Compound & System & Method & Remark & Result \\
\hline
amorphous Al2O3 with 7.2 F per nm² & Br atom (bonded to H, and to Al of the surface; donating an H bond to F) of intact adsorbed HBr, coverage 0.90 per nm² & r2SCAN+rVV10 & one small patch, and a learned potential made the glass; the surface is metastable, as it has a lower form; a bond of the surface opens & bond length Br-H 1.49 Å; bond length Br-Al (to the surface) 2.65 Å; hydrogen-bond length from H to its acceptor (donated to F) 1.57 Å; height above the adsorbate-free surface's top heavy atom 0.8 Å \\
bare RuAl(110) & Br atom (bonded to H, and to Ru of the surface) of intact adsorbed HBr, coverage 1.00 per nm² & r2SCAN+rVV10 & at best metastable, as a reacted form is lower & bond length Br-H 1.44 Å; bond length Br-Ru (to the surface) 2.63 Å; height above the adsorbate-free surface's top heavy atom 2.7 Å \\